Simulation summary

[hybrid DFT (HSE06)] TlPdF3 (Pm-3m): calculated VBM–CBM gap = 0.00 eV
[PET-OMAD-S (machine-learned potential)] NbTa2W3 (Cmm2) (remark: without LO-TO splitting): highest Γ-point phonon frequency = 203 cm^-1